Computed values

r2SCAN+rVV10 with HSE06 band edges run on MgTe2(100)/Ba2ZnSb2(010) stack finished: ΔE_v (MgTe2 relative to Ba2ZnSb2) = -0.31 eV, ΔE_c (MgTe2 relative to Ba2ZnSb2) = 0.82 eV
r2SCAN+rVV10 with HSE06 band edges run on Si(110)/MoO3(100) stack finished: ΔE_v (Si relative to MoO3) = 2.33 eV, ΔE_c (Si relative to MoO3) = 0.24 eV
r2SCAN+rVV10 run on ZnGeP2(100)/Ga2AsP(001) [zincblende (100)] stack, fit 4 (remark: not checked against measurements) finished: ΔE_v (ZnGeP2 relative to Ga2AsP) = -0.11 eV, ΔE_c (ZnGeP2 relative to Ga2AsP) = -0.11 eV
r2SCAN+rVV10 with HSE06 band edges run on cubic CdS(110)/WSe2(0001) stack finished: ΔE_v (CdS relative to WSe2) = -1.29 eV, ΔE_c (CdS relative to WSe2) = -0.60 eV [experimental value: the interface of WSe2 with CdS (wurtzite): valence band offset = 0.6 eV (WSe2's edge is the higher, textured CdS(0001) film on WSe2(0001), photoemission)]
r2SCAN+rVV10 with HSE06 band edges run on HfSe3(001)/BaCO3(101) stack finished: ΔE_v (HfSe3 relative to BaCO3) = 0.97 eV, ΔE_c (HfSe3 relative to BaCO3) = -4.47 eV
r2SCAN+rVV10 with dielectric-dependent hybrid r2SCAN band edges run on Ge(110)/CuBr(110) stack (remark: not checked against measurements) finished: ΔE_v (Ge relative to CuBr) = 1.43 eV, ΔE_c (Ge relative to CuBr) = -0.64 eV [experimental value: the interface of Ge with CuBr: valence band offset = 0.7 eV (in size, photoemission), conduction band offset = 1.6 eV (in size, photoemission)]
r2SCAN+rVV10 with HSE06 band edges run on ZnSnP2(100)/AlAs(100) stack, fit 2 (remark: not checked against measurements) finished: ΔE_v (ZnSnP2 relative to AlAs) = 0.23 eV, ΔE_c (ZnSnP2 relative to AlAs) = -0.04 eV
r2SCAN+rVV10 with HSE06 band edges run on CdSnP2(101)/ZnSnP2(101) stack, fit 3 (remark: not checked against measurements) finished: ΔE_v (CdSnP2 relative to ZnSnP2) = -0.01 eV, ΔE_c (CdSnP2 relative to ZnSnP2) = -0.53 eV
r2SCAN+rVV10 with HSE06 band edges run on Zn2SiO4(21-31)/SiO2(101) [I-42d] stack finished: ΔE_v (Zn2SiO4 relative to SiO2) = 1.30 eV, ΔE_c (Zn2SiO4 relative to SiO2) = -1.67 eV
r2SCAN+rVV10 with HSE06 band edges run on ZnSnSb2(110)/CdSnAs2(110) stack (remark: not checked against measurements) finished: ΔE_v (ZnSnSb2 relative to CdSnAs2) = 0.50 eV, ΔE_c (ZnSnSb2 relative to CdSnAs2) = 0.67 eV
HSE06 run on CuGaSe2(110)/AlGaAs2(100) [zincblende (110)] stack (remark: not checked against measurements) finished: ΔE_v (CuGaSe2 relative to AlGaAs2) = -0.14 eV, ΔE_c (CuGaSe2 relative to AlGaAs2) = -0.53 eV
r2SCAN+rVV10 with HSE06 band edges run on cubic GeTe(110)/TlF(001) stack finished: ΔE_v (GeTe relative to TlF) = 2.48 eV, ΔE_c (GeTe relative to TlF) = -0.74 eV
r2SCAN+rVV10 with HSE06 band edges run on TlF(201)/tetragonal BaTiO3(110) stack finished: ΔE_v (TlF relative to BaTiO3) = -0.08 eV, ΔE_c (TlF relative to BaTiO3) = 0.13 eV
r2SCAN+rVV10 with HSE06 band edges run on C2/c Bi2Se3O10(110) on Cmce LaOS(110) finished: ΔE_v (Bi2Se3O10 relative to LaOS) = -3.30 eV
r2SCAN+rVV10 with HSE06 band edges run on Fm-3m AgBr(100) on P-4m2 InGaAs2(001) [zincblende (100)] finished: ΔE_v (AgBr relative to InGaAs2) = -1.41 eV, ΔE_c (AgBr relative to InGaAs2) = -0.03 eV
r2SCAN+rVV10 with HSE06 band edges run on CdSnP2(100)/MgGeP2(001) stack (remark: not checked against measurements) finished: ΔE_v (CdSnP2 relative to MgGeP2) = 0.30 eV, ΔE_c (CdSnP2 relative to MgGeP2) = -0.59 eV
r2SCAN+rVV10 run on ZnTe(110)/AlInAs2(100) [zincblende (110)] stack (remark: not checked against measurements) finished: ΔE_v (ZnTe relative to AlInAs2) = 0.07 eV, ΔE_c (ZnTe relative to AlInAs2) = 0.52 eV
r2SCAN+rVV10 with HSE06 band edges run on AlInP2(100) [zincblende (110)]/tetragonal BaTiO3(110) stack finished: ΔE_v (AlInP2 relative to BaTiO3) = 3.22 eV, ΔE_c (AlInP2 relative to BaTiO3) = 2.13 eV
r2SCAN+rVV10 run on ZnSiAs2(100)/Si(100) stack, fit 2 (remark: this method missed its lab check) finished: ΔE_v (ZnSiAs2 relative to Si) = 0.20 eV, ΔE_c (ZnSiAs2 relative to Si) = 0.78 eV
r2SCAN+rVV10 with HSE06 band edges run on P63/mmc Al5C3N(0001) on P-3m1 Pd3P2S8(0001) finished: ΔE_v (Al5C3N relative to Pd3P2S8) = 1.43 eV, ΔE_c (Al5C3N relative to Pd3P2S8) = 1.21 eV
r2SCAN+rVV10 with HSE06 band edges run on Ga2S3(010)/MgSiAs2(110) stack finished: ΔE_v (Ga2S3 relative to MgSiAs2) = -0.70 eV, ΔE_c (Ga2S3 relative to MgSiAs2) = 0.52 eV
r2SCAN+rVV10 with HSE06 band edges run on CaCN2(01-12)/PbTe(110) stack finished: ΔE_v (CaCN2 relative to PbTe) = -1.23 eV
HSE06 run on P-4m2 InGaP2(100) [zincblende (110)] on I-42d CuInS2(110) (remark: not checked against measurements) finished: ΔE_v (InGaP2 relative to CuInS2) = 0.11 eV, ΔE_c (InGaP2 relative to CuInS2) = 0.72 eV
r2SCAN+rVV10 with HSE06 band edges run on GaSb(110)/RbYS2(10-14) stack finished: ΔE_v (GaSb relative to RbYS2) = 1.92 eV, ΔE_c (GaSb relative to RbYS2) = -0.69 eV
r2SCAN+rVV10 with HSE06 band edges run on Cs2SnCl6(110)/ScNiBi(110) stack finished: ΔE_v (Cs2SnCl6 relative to ScNiBi) = -3.27 eV, ΔE_c (Cs2SnCl6 relative to ScNiBi) = 0.44 eV
r2SCAN+rVV10 with HSE06 band edges run on SrH2(001)/hexagonal ZnS(10-10) [4H polytype] stack finished: ΔE_v (SrH2 relative to ZnS) = -0.87 eV, ΔE_c (SrH2 relative to ZnS) = -0.11 eV
HSE06 run on F-43m SiGe(110) on F-43m CuCl(110) (remark: this method missed its lab check) finished: ΔE_v (SiGe relative to CuCl) = 1.01 eV, ΔE_c (SiGe relative to CuCl) = -0.32 eV
r2SCAN+rVV10 with HSE06 band edges run on Cu2SiSe3(010)/SrMg2Sb2(0001) stack finished: ΔE_v (Cu2SiSe3 relative to SrMg2Sb2) = -0.05 eV, ΔE_c (Cu2SiSe3 relative to SrMg2Sb2) = 0.07 eV
r2SCAN+rVV10 with HSE06 band edges run on hexagonal CdS(10-10)/LaOF(101) stack finished: ΔE_v (CdS relative to LaOF) = 1.26 eV, ΔE_c (CdS relative to LaOF) = -2.94 eV
r2SCAN+rVV10 with HSE06 band edges run on BaNiF6(10-10)/SiO2(001) [P41212] stack finished: ΔE_v (BaNiF6 relative to SiO2) = -1.45 eV, ΔE_c (BaNiF6 relative to SiO2) = -5.02 eV
r2SCAN+rVV10 with HSE06 band edges run on Sr2B2O5(001)/cubic LaAlO3(110) stack finished: ΔE_v (Sr2B2O5 relative to LaAlO3) = -0.42 eV, ΔE_c (Sr2B2O5 relative to LaAlO3) = 0.88 eV
r2SCAN+rVV10 run on Si(110)/AlP(110) stack finished: ΔE_v (Si relative to AlP) = 1.08 eV [experimental value: the interface of AlP with Si: valence band offset = 1.35 eV (Si's edge is the higher)]